CaGeSe2 (R-3m)
functional: r2SCAN meta-GGA
highest zone-centre vibration of the computed cell: 229.4 cm⁻¹

monoclinic CrCu₄ (C2/m)
functional: MACE-MPA-0 (machine-learned potential)
highest zone-centre vibration of the computed cell: 241.0 cm⁻¹

cubic Ni₃PtSi₈ (Pm3̄m)
functional: GFN1-xTB (tight binding)
highest zone-centre vibration of the computed cell: 260.5 cm⁻¹

monoclinic BiO₁₁SbTi₄ (Cm)
functional: HSE06 hybrid DFT
highest zone-centre vibration of the computed cell: 933.1 cm⁻¹

cubic F₃TlZn (Pm3̄m)
functional: DFT (PBEsol)
highest zone-centre vibration of the computed cell: 473.9 cm⁻¹

cinnabar-type mercury(II) selenide
functional: HSE06 hybrid DFT
highest zone-centre vibration of the computed cell: 238.3 cm⁻¹

monoclinic AlInO₈W₂ (Cm)
functional: r2SCAN meta-GGA
highest zone-centre vibration of the computed cell: 865.0 cm⁻¹
energy of mixing from WAlO4 and WInO4 in the C2/m structure: 18.27 meV/atom

monoclinic Ba₂GeTe₄ (P2₁/m)
functional: PET-OMat-S (machine-learned potential)
highest zone-centre vibration of the computed cell: 221.4 cm⁻¹